Calculated properties

With r²SCAN+rVV10, we obtain for a neutral As atom on C's site in H-passivated diamond(111) (surface cell area 0.88 nm²) (remark: this method missed its lab check; a carrier lies partly on the slab's underside; includes a rearrangement of the surface; its electronic state is in doubt; other bonds change too) a 8th-to-top-layer segregation energy (negative if favourable) of -3.78 eV.

Calculations on a neutral C atom on As's site in clean GaAs(001)-c(4×4)β, strained by +3.0% in its plane (surface cell area 1.35 nm²) with rev-vdW-DF2//r²SCAN+rVV10 (remark: r2SCAN+rVV10 missed its lab check; may include the trapping of the dopant's carrier) yield a 8th-to-top-layer segregation energy (negative if favourable) of 0.16 eV, a segregation energy from the eighth atomic layer to the second atomic layer (a fourfold site next to two anions) (negative if favourable) of -0.04 eV, a segregation energy from the eighth atomic layer to the second atomic layer (a threefold site next to one anion) (negative if favourable) of 0.08 eV, a segregation energy from layer 8 to layer 4, negative if favorable of -0.44 eV and an energy of the substituent in layer 6 relative to layer 8 (negative if favourable) of -0.01 eV.